DFT results

formula; space group; case; measured; theory; remark; result
MnInO4F2; Cmme; -; -; r2SCAN+rVV10; -; magnetic moment per atom 0.00 μB/atom
hafnium tantalum oxide HfTa9O25; P-1; -; -; r2SCAN; -; atomic volume 12.2 Å³ per atom
(203) La15TcO15Se4S8F surface; Pm; -; -; r2SCAN; may be polar; surface energy per unit area 0.74 J/m²
Sr7Sc16TeSe32; C2/m; -; -; HSEsol; -; theoretical E_gap 1.24 eV
Li5Mo7N12; Cmc21; -; -; r2SCAN; -; "ρ_calc 6.46 g/cm^3; energy above the convex hull of competing phases 9 meV/atom; atomization energy per atom 5.14 eV atom⁻¹; total DOS at the Fermi energy 0.12 per eV per atom"
RbKNaTlF6; P2_1/c; -; -; r2SCAN; -; atomic volume 17.1 Å³ per atom
BaAg2SiTe4; I-42m; face: (0 0 1); -; r2SCAN+rVV10; -; "mean surface energy of the equilibrium morphology 0.39 J/m²; fractional area of the dominant set of symmetry-equivalent faces on the Wulff polyhedron 37 %; flatness of the Wulff construction 1; degree of elongation of the equilibrium particle shape 1.08; sphericity of the equilibrium crystal shape 0.91; formation energy of a 5-nanometer particle -0.507 eV atom⁻¹"
Pb2As2O7; C2; -; -; HSE06; -; theoretical minimum direct energy gap 3.65 eV
V3(BO3)2; Pnnm; neutral vanadium vacancy; -; r2SCAN+U; -; change in net magnetic moment per vacancy 1.09 μ_B
Pb6S5; C2/m; -; -; HSE06 with spin-orbit coupling; -; theoretical E_gap 0.00 eV
SrAs2O6; P-31m; -; -; r2SCAN; -; B0 125 GPa
titanium vanadium oxide Ti2VO6; P4_2/mnm; -; -; r2SCAN+U; -; theoretical minimum direct energy gap 1.34 eV
CuAl2-type Fe2B; -; -; formation enthalpy = -71.2 kJ/mol (tetragonal); revTPSS; -; E_f -0.36 eV atom⁻¹
zinc iron platinum iodide Zn11Fe4PtI32; P1; -; -; r2SCAN+rVV10; -; E_f -0.51 eV atom⁻¹
yttrium indium selenide YInSe2; R-3m; -; -; DD-r2SCANH with spin-orbit coupling; -; theoretical E_gap 1.41 eV
TlCa15YSi7O32; Pm; -; -; PBE0; -; theoretical E_gap 5.31 eV
CaTh(BO3)2; R-3; -; -; r2SCAN; -; B0 111 GPa
(112) intermetallic Zr3Ni surface; I-42m; -; -; r2SCAN; -; surface energy per unit area 1.71 J/m²
ZnGeAs2; Pmc2_1; -; -; r2SCAN; -; B0 69 GPa
titanium vanadium carbide Ti3VC4; Pm-3m; -; -; r2SCAN; -; magnetic moment per atom 0.00 μB/atom
KSr3Ir2Ta2O12; Pn-3; -; -; r2SCAN; -; "shear modulus 90 GPa; Young's modulus 233 GPa"
ThZnAsN; P4/nmm; neutral N vacancy; -; r2SCAN; -; change in net magnetic moment per vacancy 0.00 μ_B
BaGa2Te2Se2; Cccm; -; -; r2SCAN+rVV10; -; E_f -1.08 eV atom⁻¹
Cs2H; P42/mnm; -; -; r2SCAN; -; "max. atomic moment 0.05 μ_B; magnetic polarization J 0.06 T; spin polarization ratio at the Fermi energy (absolute value) 15 %"
ZnAlPSe; R3m; -; -; HSE06; -; theoretical band gap with SOC 2.63 eV
sodium dysprosium sulfide NaDyS2; R-3m; -; -; r2SCAN+rVV10; -; atomic volume 22.2 Å³ per atom
KZr2AsN2; P-3m1; -; -; r2SCAN; -; B0 105 GPa
B2SeS; P-1; -; -; HSE06; -; E_f -0.36 eV atom⁻¹
manganese uranium oxide MnUO4; Pbcn; -; -; r2SCAN; -; B0 160 GPa
potassium beryllium antimonide KBeSb; P6_3/mmc; -; -; HSE06; -; "theoretical minimum direct energy gap 1.69 eV; theoretical band gap with SOC 1.18 eV; ρ_calc 3.39 g/cm^3; energy above the convex hull of competing phases 18 meV/atom"
Zn9In(CN2)10; P1; -; -; r2SCAN; -; B0 63 GPa
cristobalite-type BPO4; -; -; -; HSE06; -; theoretical E_gap 9.47 eV